Calculated properties

r2SCAN meta-GGA predicts that Al2 La1 O6 Sc1 in #44 has a calculated minimum direct energy gap of 4.163 eV.